First-principles data

1. initially bare bixbyite Y2O3(111), after replacing 1.5 O per nm² by S, 1.94 nm² cell: r2SCAN+rVV10 q_Y from Bader analysis before modification, averaged over surface Y that will bond to 1 added S 2.19 e, mean Bader charge of surface Y bonded to 1 added S, after modification 2.15 e, mean interatomic distance, prior to modification, along the Y–O back bonds that stay intact, for surface Y binding 1 added S 2.272 Å, mean interatomic distance along intact Y–O back bonds in the modified surface, for surface Y binding 1 added S 2.253 Å